When Mg2In5Bi4 (P2/m) is calculated with r²SCAN+rVV10, the unscreened plasma energy of free electrons is 4.64 eV, the least unscreened plasma energy over polarisations is 3.56 eV, the lowest plasmon is 11.52 eV, the plasmonic quality −ε1/ε2 at 633 nm is 0.62, the sunlight absorbed by an opaque piece is 25 % and the daylight through a 10 nm film is 11 %.
When ScLa₃Sb₅ (P6₃/mcm, hexagonal) is calculated with r²SCAN+rVV10, the unscreened plasma energy of free electrons is 3.75 eV, the least unscreened plasma energy over polarisations is 2.33 eV, the lowest plasmon is 14.35 eV, the sunlight absorbed by an opaque piece is 51 %, the daylight through a 10 nm film is 25 % and the width of hyperbolic range is 0.00 eV.
When SnGaMgS₄ (Imma, orthorhombic) is calculated with r²SCAN, the unscreened plasma energy of free electrons is 2.92 eV, the least unscreened plasma energy over polarisations is 2.28 eV, the lowest plasmon is 1.28 eV, the width of clear window above plasmon is 0.27 eV, the sunlight absorbed by an opaque piece is 73 % and the daylight through a 10 nm film is 76 %.
We ran r²SCAN on Ag2Au8Zn3 (Cmmm) and found that its unscreened plasma energy of free electrons is 6.40 eV, its least unscreened plasma energy over polarisations is 5.41 eV, its plasmonic quality −ε1/ε2 at 633 nm is 1.7, its sunlight absorbed by an opaque piece is 22 %, its daylight through a 10 nm film is 37 % and its width of hyperbolic range is 0.00 eV.